| Crystal | System | Theory | Remark | net per-cycle Nb growth at 200 °C [atoms/nm²] | net per-cycle Si growth at 200 °C [atoms/nm²] |
|---|---|---|---|---|---|
| thermal ALD of NbSi2 on Si-terminated NbSi2(10-12) from Nb(CH3O)5, then SiH2I2 | doses: 10 Pa for 2 s then 100 Pa for 10 s, with 5 s purges | a mean-field microkinetic model on optB88-vdW//rev-vdW-DF2 (worse than guessing on published processes) | this model missed its lab check; growth from the precursor alone may be false; the model has no sink for the precursor's carbon, so any that stays limits growth; some by-products' volatility is assumed; saturation is unsure, as dense layers rebuild the surface; no growth of NbSi2, with solid SiO2 favoured; that may be false, as this functional puts deposition too far uphill; not yet steady | 0.023 | 0.047 |